When monoclinic Fe₂Ir in C2/m is calculated with r²SCAN, the volume is 13 Å^3/atom.

When tetragonal Ce₂CoNiN in P4/mmm is calculated with GGA-PBEsol, the magnetization M is 0.2 Bohr magnetons per atom.

We ran sX-LDA on CaPb2Br6 in C2/m and found that its theoretical band gap is 3.8 eV.

When the neutral Ir vacancy (VIr) in rutile-type iridium oxide (supercell of 24 atoms, under iridium-rich conditions) is calculated with GGA-PBEsol, the defect formation enthalpy ΔHf is 3.1 eV.

We ran r²SCAN+rVV10 on cubic MnNi₂Zn (110) in Fm3̄m (6.0 Å thick film) and found that its surface energy σ is 2.2 J/m².

When tetragonal CaCu₄Sb₂ in P4₂/mnm is calculated with GGA-PBEsol, the volume is 18 Å^3/atom.

When a neutral Au-on-Rh antisite defect (AuRh) in orthorhombic La₂Rh₂Au in Cmmm (25-atom supercell, elemental reference states) is calculated with HSE06 (remark: doubtful: it includes the strain energy of another functional's geometry), the defect formation enthalpy ΔHf is 0.2 eV.

When the (11-20) surface of Zr2InN in R-3m (9.8 Å film) is calculated with HSE12s, the theoretical band gap is 0.0 eV.